Calculated properties

AgMg2GaS4 (space group I-42m), (1 1 0)-oriented surface | r²SCAN | surface energy 0.59 J m⁻²